| Formula | Symmetry | Case | Method | Remark | Surface energy [J/m²] | experiment |
|---|---|---|---|---|---|---|
| rhombohedral CsGeBr3 (11-20) | R3m, rhombohedral | film 12.0 angstroms in thickness | PBE+D3 | doubtful: it includes the strain energy of another functional's geometry | 0.18 | - |
| orthorhombic RhPtO4 (0 1 0) | Cmmm, orthorhombic | film 6.4 angstroms in thickness | WC | doubtful: it includes the strain energy of another functional's geometry | 1.10 | - |
| InGaN2 | Pmc21 | (010) surface, 11.7 Å film | GGA-PBEsol | - | 1.55 | - |
| hexagonal PtTe (10-10) | P6_3/mmc, hexagonal | film 11.0 angstroms in thickness | r²SCAN | doubtful: it includes the strain energy of another functional's geometry | 0.35 | - |
| orthorhombic FePdNi (0 1 0) | Imm2, orthorhombic | film 8.8 angstroms in thickness | EAM (force field) | - | 1.71 | - |
| Co2AlPb2 | P-3m1 | (10-10) surface, 6.9 Å film | SevenNet-l3i5 (machine-learned potential) | - | 1.43 | - |
| 1T-Li2MnO2 (0001) | - | film 5.2 angstroms in thickness | PBE+U | doubtful: it includes the strain energy of another functional's geometry | 0.42 | - |
| tetragonal Ag4WO4 (1 1 0) | I4/mmm, tetragonal | film 9.9 angstroms in thickness | DFT-LDA | - | 0.54 | - |
| cubic AlN (0 0 1) | Fm-3m, cubic | film 22.2 angstroms in thickness | MEAM (force field) | - | 1.58 | - |
| orthorhombic LaBO3 (0 1 0) | - | film 5.1 angstroms in thickness | SevenNet-l3i5 (machine-learned potential) | - | 1.08 | - |
| fcc Ir (0 0 1) | - | film 15.3 angstroms in thickness | vdW-DF-C09 | doubtful: it includes the strain energy of another functional's geometry | 3.94 | - |
| monoclinic NaCO2 (0 0 1) | P2_1/c, monoclinic | film 20.8 angstroms in thickness | DFT-LDA | doubtful: it includes the strain energy of another functional's geometry | 1.94 | - |
| hcp Ru (11-20) | - | film 5.4 angstroms in thickness | PET-MAD-S 1.6 (machine-learned potential) | - | 3.57 | - |
| TiPdSi | F-43m | (110) surface, 10.3 Å film | GGA-PBEsol | - | 2.23 | - |
| orthorhombic BaSrO4 (1 0 0) | Pmn2_1, orthorhombic | film 10.1 angstroms in thickness | GGA-PBEsol | - | 0.45 | - |
| anhydrite (CaSO4) | Cmcm, orthorhombic | (1 0 0) slab, film 10.5 angstroms in thickness | DFT-LDA | doubtful: it includes the strain energy of another functional's geometry | 0.41 | - |
| zinc-blende InSb | F-43m | (110) surface, 6.9 Å film | GGA-PBE | - | 0.40 | - |
| orthorhombic CoNiCu (1 0 0) | Imm2, orthorhombic | film 4.9 angstroms in thickness | PET-OMat-S (machine-learned potential) | - | 2.18 | - |
| altaite (PbTe) | - | (0 0 1) slab, film 12.9 angstroms in thickness | GGA-PBEsol | - | 0.22 | - |
| chalcopyrite CuGaSe2 (1 1 0) | - | film 5.9 angstroms in thickness | r²SCAN | - | 0.41 | - |
| trigonal CdZnTe2 (11-20) | P3m1, trigonal | film 8.8 angstroms in thickness | GGA-PBEsol | - | 0.24 | - |
| FeB-type TiSi | Pnma | (100) surface, 6.5 Å film | GGA-PBEsol | - | 2.57 | - |
| K | Im-3m | (110) surface, 11.1 Å film | GGA-PBEsol | - | 0.11 | K (bcc, Im-3m): mean surface energy 0.149 J/m² |
| rhombohedral GeSiCSn (11-20) | R3m, rhombohedral | film 11.2 angstroms in thickness | BLYP | doubtful: it includes the strain energy of another functional's geometry | 0.87 | - |